Computed values

At the OFR2 level, the Sn_Ge defect in Ta2Ge in No. 140 (12.5% Sn) shows a N(E) within ~0.4 eV of EF of 0.610 states/eV per atom.
According to r2SCAN+SOC, the Hg_In defect in Ta7In in No. 65 (16.7% Hg) has a N(E) within ~0.4 eV of EF of 0.831 states/eV per atom.
According to optB86b-vdW, the Co_Ni defect (site 4 of 6) in Mn4FeNi15 in No. 123 (6.67% Co) has a N(E) within ~0.4 eV of EF of 1.086 states/eV per atom, a spin polarization around the Fermi energy of 7.49 %, a net spin magnetization integrated over the cell of 23.27 μ_B and a maximum atom-resolved spin moment of 3.127 μ_B.
At the HISS level, FeB-type zirconium monogermanide (remark: doubtful: the average over energy may be far from the value at the Fermi level itself, and can even change the other way) shows a N(E) within ~0.4 eV of EF of 0.212 states/eV per atom.
At the rev-vdW-DF2 level, Hf3Zr2Ti2N7 in C2/m shows a N(E) within ~0.4 eV of EF of 0.396 states/eV per atom.
According to TASK, the Y_Cr defect in C11b Cr2Al in No. 139 (1 in 18) has a N(E) within ~0.4 eV of EF of 0.710 states/eV per atom.
At the DFT (r2SCAN) level, Y6NiSn2 in No. 189 shows a N(E) within ~0.4 eV of EF of 1.231 states/eV per atom.
According to HSE12, the Au_Pd defect in TaPd2 in No. 71 (1 in 18) has a N(E) within ~0.4 eV of EF of 0.418 states/eV per atom.